r2SCAN+rVV10 run on PtSBr2 (No. 11) finished: minimum first-shell coordination distance d_min of Pt = 2.289 angstrom, maximum distance from Pt to its first-shell neighbors = 2.502 angstrom